| Formula | Case | Functional | Remark | Principal ²⁷Al hyperfine value (smallest in size) [MHz] | Principal ²⁷Al hyperfine value (middle in size) [MHz] | Principal ²⁷Al hyperfine value (largest in size) [MHz] |
|---|---|---|---|---|---|---|
| corundum (Al<sub>2</sub>O<sub>3</sub>) | complex of a Hf-on-Al substitution and a C-on-O substitution (Hf<sub>Al</sub>–C<sub>O</sub>), charge 0, spin 1/2, about C1 symmetry, nucleus: Al with 5 O at 1.83 to 2.09 Å and 1 C at 1.94 Å, 1.94 Å from the atom with the most spin | DFT-HSE06 | the isotropic part lacks core polarization | -20.1 | -27.7 | -28.3 |
| wurtzite AlN | complex of a Ti-on-Al substitution and a Mg-on-Al substitution (Ti<sub>Al</sub>–Mg<sub>Al</sub>), charge +1, spin 1/2, about Cs symmetry, nucleus: Al with 4 N at 1.89 Å, 2.87 Å from the atom with the most spin | DFT-HSE06 | rough, as it's sensitive to the k-mesh; the isotropic part lacks core polarization | 8.16 | 8.18 | 9.50 |